At the PBEsol level, hafnium substituting for lanthanum in hexagonal LaPtAs in P-6m2, no. 187 (site fraction 1/12) shows a substitution energy of 1.7 eV.
According to PBEsol, Ca substituting for In in phi-AgIn2 in I4/mcm (1 in 16) has a substitution energy of -1.1 eV.
At the LAK level, boron substituting for germanium in β-NaFeO2-type ZnGeN2 (site fraction 1/8) (remark: doubtful: it includes the strain energy of another functional's geometry) shows a substitution energy of 1.4 eV.
According to r²SCAN+rVV10, Os substituting for Fe in SrRuFeO6 in P312 (1 in 6) has a substitution energy of 0.2 eV.
At the MACE-MPA-0 (machine-learned potential) level, scandium substituting for barium (site 2 of 2) in orthorhombic BaTiO3 in C2221, no. 20 (site fraction 1/6) shows a substitution energy of 0.0 eV.
At the HSE06 level, lead substituting for aluminum (site 6 of 6) in trigonal Ga2Al6N7P in P3m1, no. 156 (site fraction 1/18) (remark: doubtful: it includes the strain energy of another functional's geometry) shows a substitution energy of 5.5 eV.
At the r²SCAN+rVV10 level, copper substituting for iridium in cubic V6IrNi in Pm-3, no. 200 (site fraction 1/4) shows a substitution energy of 2.5 eV.
At the r2SCAN level, Cd substituting for Ga in BaGaBO3F2 in P63/m (1 in 6) shows a substitution energy of 4.7 eV.
At the PBEsol level, tin substituting for manganese (next to 8 Mn) in cubic Mn3Si in Fm-3m, no. 225 (site fraction 1/24) (remark: doubtful) shows a substitution energy of 2.5 eV.
According to PET-OMat-S (machine-learned potential), phosphorus substituting for tellurium in trigonal La6IrTe2 in P31m, no. 157 (site fraction 1/6) has a substitution energy of 0.4 eV.
At the r2SCAN level, antimony substituting for magnesium in monoclinic MgCoF5 in C2/c, no. 15 (site fraction 1/8) (remark: not the ground state) shows a substitution energy of 3.8 eV.
At the LDA level, chlorine substituting for selenium in a sheet of Pd2Te2SeS (site fraction 1/4) (remark: doubtful: it includes the strain energy of another functional's geometry) shows a substitution energy of -0.3 eV.
According to PBEsol, tin substituting for phosphorus in tetragonal BSi2P in I-42d, no. 122 (site fraction 1/16) (remark: doubtful) has a substitution energy of 2.6 eV.
According to PBEsol, arsenic substituting for nitrogen in tetragonal Ti6CN2 in P42/mnm, no. 136 (site fraction 1/8) has a substitution energy of 4.7 eV.
At the AM05 level, Y substituting for Au (next to 10 Au and 2 Sn) in Au5Sn in R32 (1 in 20) (remark: doubtful) shows a substitution energy of -2.1 eV.
At the PBEsol level, zirconium substituting for hafnium in tetragonal HfNiAl5 in P4/mmm, no. 123 (site fraction 1/4) shows a substitution energy of -0.4 eV.
According to PBEsol, germanium substituting for aluminum in tetragonal Pd3Al in I4/mcm, no. 140 (site fraction 1/8) has a substitution energy of 0.7 eV.
According to vdW-DF2, phosphorus substituting for nitrogen (site 2 of 2) in orthorhombic CdSiN2 in Pna21, no. 33 (site fraction 1/16) (remark: doubtful: it includes the strain energy of another functional's geometry) has a substitution energy of 2.2 eV.
According to r²SCAN+SOC, bismuth substituting for tin in tetragonal SnSi5C6 in P-4m2, no. 115 (site fraction 1/4) has a substitution energy of 3.6 eV.
At the PET-MAD-S 1.6 (machine-learned potential) level, cadmium substituting for zinc in trigonal BaLaZn2Si2 in P-3m1, no. 164 (site fraction 1/8) shows a substitution energy of 0.4 eV.
At the BLYP level, hafnium substituting for calcium in orthorhombic Ca2Zn3InGa4 in C222, no. 21 (site fraction 1/6) (remark: doubtful: it includes the strain energy of another functional's geometry) shows a substitution energy of 2.2 eV.
At the r²SCAN+D3(BJ) level, tellurium substituting for sulfur (site 1 of 2) in trigonal SnPt3S4Se4 in P-3m1, no. 164 (site fraction 1/16) shows a substitution energy of 0.3 eV.
At the PET-OMat-S (machine-learned potential) level, bismuth substituting for sulfur in tetragonal GeS2 in I-42d, no. 122 (site fraction 1/20) shows a substitution energy of 1.4 eV.
At the PET-MAD-S 1.6 (machine-learned potential) level, fluorine substituting for boron in hexagonal Pt2B in P63/mmc, no. 194 (site fraction 1/8) shows a substitution energy of 0.9 eV.